Calculated properties

At the r²SCAN level, neutral antisite Sn on the In sublattice (site 1 of 4) in tetragonal In₉Sn₂Bi (P4/mmm, No. 123) (24-atom simulation cell, with respect to the elemental phases) shows a defect formation enthalpy ΔH_f of 0.23 eV.

At the r²SCAN+rVV10 level, a neutral Ge vacancy (site 4 of 4) in monoclinic SnGe₄ (C2/m, No. 12) (Sn-rich environment, 30 atoms per supercell) shows a defect formation enthalpy ΔH_f of 2.68 eV.

At the LDA level, a neutral S vacancy in tetragonal Cd₅S₄Se (I4̄, No. 82) (30-atom simulation cell, with respect to the elemental phases) (remark: doubtful: it includes the strain energy of another functional's geometry) shows a defect formation enthalpy ΔH_f of 3.17 eV.

According to PET-MAD-S 1.6 (machine-learned potential), a neutral Au vacancy (site 1 of 2) in hexagonal MgAu₆Ag (P6̄m2, No. 187) (24-atom simulation cell, with respect to the elemental phases) has a defect formation enthalpy ΔH_f of 0.61 eV.

At the PET-OMat-S (machine-learned potential) level, a neutral La vacancy (9-fold site) in tetragonal La₈Ge₅Te (I4̄, No. 82) (28-atom simulation cell, with respect to the elemental phases) shows a defect formation enthalpy ΔH_f of 2.03 eV.

According to N12, neutral antisite Zr on the Al sublattice in cubic ZrAl₃ (Al-rich environment, 32 atoms per supercell) has a defect formation enthalpy ΔH_f of 2.58 eV.

According to HSE, a neutral In vacancy (next to 4 Te) in triclinic AgIn₂Te₃I (P1, No. 1) (28-atom simulation cell, with respect to the elemental phases) (remark: doubtful: it includes the strain energy of another functional's geometry) has a defect formation enthalpy ΔH_f of 3.43 eV.

According to MACE-MPA-0 (machine-learned potential), a neutral Te vacancy (site 6 of 7) in Cd3Zn4Te7 (R3m) (42-atom cell, from the pure elements) has a defect formation enthalpy ΔH_f of 2.54 eV.

At the r²SCAN level, neutral antisite Zr on the Y sublattice in monoclinic Y₂ZrO₅ (C2/c, No. 15) (32-atom simulation cell, with respect to the elemental phases) shows a defect formation enthalpy ΔH_f of 2.23 eV.

According to GGA-PBEsol, neutral antisite Ga on the Se sublattice (next to 1 Ga and 3 In) in rhombohedral In₃Ga₃Se₈ (R3̄m, No. 166) (28-atom simulation cell, with respect to the elemental phases) has a defect formation enthalpy ΔH_f of 1.53 eV.

At the OFR2 level, neutral antisite C on the Au sublattice in hexagonal Ta₄AuC₂P (P6̄m2, No. 187) (32-atom simulation cell, with respect to the elemental phases) (remark: doubtful: it includes the strain energy of another functional's geometry) shows a defect formation enthalpy ΔH_f of 2.99 eV.

At the LDA level, a neutral Ta vacancy in monoclinic TaIrO₄ (C2/m, No. 12) (48-atom simulation cell, with respect to the elemental phases) (remark: doubtful: it includes the strain energy of another functional's geometry) shows a defect formation enthalpy ΔH_f of 10.11 eV.

According to LDA, a neutral As vacancy (next to 3 Al and 3 In) in rhombohedral In₃AlAs₄ (R3̄m, No. 166) (32-atom simulation cell, with respect to the elemental phases) (remark: doubtful: it includes the strain energy of another functional's geometry) has a defect formation enthalpy ΔH_f of 0.66 eV.

According to GGA-PBEsol, neutral antisite Zn on the Cd sublattice in monoclinic CdZn₅S₆ (Cm, No. 8) (48-atom simulation cell, with respect to the elemental phases) has a defect formation enthalpy ΔH_f of -0.46 eV.

According to r²SCAN, a neutral O vacancy in monoclinic SrHOI (C2/m, No. 12) (32-atom simulation cell, with respect to the elemental phases) (remark: doubtful: it includes the strain energy of another functional's geometry) has a defect formation enthalpy ΔH_f of 4.34 eV.

According to LDA, neutral antisite Ga on the In sublattice in orthorhombic InGa₃Se₄ (Pmm2, No. 25) (32-atom simulation cell, with respect to the elemental phases) (remark: doubtful: it includes the strain energy of another functional's geometry) has a defect formation enthalpy ΔH_f of -0.03 eV.

According to HSE, neutral antisite P on the Se sublattice (site 1 of 2) in rhombohedral Y₈PSe₄S₃ (R3̄m, No. 166) (32-atom simulation cell, with respect to the elemental phases) (remark: doubtful: it includes the strain energy of another functional's geometry) has a defect formation enthalpy ΔH_f of 0.21 eV.

According to GGA-PBEsol, neutral antisite Zn on the Hf sublattice in hexagonal HfAuZn₄ (P6/mmm, No. 191) (36-atom simulation cell, with respect to the elemental phases) has a defect formation enthalpy ΔH_f of 1.55 eV.

At the LDA level, a neutral Mg vacancy (site 2 of 2) in monoclinic Mg₂PbSnS₄ (P2/m, No. 10) (32-atom simulation cell, with respect to the elemental phases) (remark: doubtful: it includes the strain energy of another functional's geometry) shows a defect formation enthalpy ΔH_f of 3.43 eV.

According to GGA-PBEsol, a neutral Al vacancy (12-fold site) in orthorhombic CaMn₄Al₈ (Immm, No. 71) (26-atom simulation cell, with respect to the elemental phases) (remark: doubtful: it relaxed to a cell whose proportions differ from the given one's by over 8%) has a defect formation enthalpy ΔH_f of 2.64 eV.

At the HSE level, neutral antisite Ta on the W sublattice (site 1 of 2) in a sheet of Ta₂W₂MoS₁₀ (30-atom simulation cell, with respect to the elemental phases) (remark: doubtful: it includes the strain energy of another functional's geometry) shows a defect formation enthalpy ΔH_f of -0.75 eV.

According to GGA-PBEsol, a neutral Rh vacancy in tetragonal LaRh₂B₂N (I4/mmm, No. 139) (30-atom simulation cell, with respect to the elemental phases) has a defect formation enthalpy ΔH_f of 3.06 eV.

At the r²SCAN level, a neutral Sn interstitial in AgCuIn2Sn2S8 (Imm2) (28-atom cell, from the pure elements) (remark: doubtful: it includes the strain energy of another functional's geometry) shows a defect formation enthalpy ΔH_f of 1.64 eV.

At the BEEF-vdW level, a neutral Hf vacancy in rhombohedral Hf₂V₃Co (R3̄m, No. 166) (24-atom simulation cell, with respect to the elemental phases) (remark: doubtful: it includes the strain energy of another functional's geometry) shows a defect formation enthalpy ΔH_f of 4.59 eV.